DFT results

When a Si atom (in SiH; bonded to H, and to 3 Co of the surface) of the adsorbed product of the step SiH2* → SiH* + H* (earlier: SiH4 dissociates at its bond to H, then the fragment gives H to the face) on bare Co(0001) (coverage 1.19 per nm²) is calculated with RPBE ΔSCF on r2SCAN+rVV10 geometries (remark: not checked against measurements; the product may have lower forms), the Si 2p3/2 BE shift from Si with 4 bonded H neighbors in SiH4 vapor (WF of the adsorbate-free surface added) is -3.18 eV.

When a Si atom (in C3H9Si; bonded to 3 C, and to 2 Cu of the surface) of the adsorbed product of the step SiMe3(NMe2) → SiMe3* + NMe2* on clean Cu(110) surface (0.93 nm⁻² coverage) is calculated with PBEsol ΔSCF on r2SCAN+rVV10 geometries (remark: not checked against measurements; the product may have lower forms), the core-level Si 2p3/2 binding-energy shift (relative to Si bonded to N and 3 C in gaseous SiMe3(NMe2), after adding the adsorbate-free surface's work function) is -1.85 eV.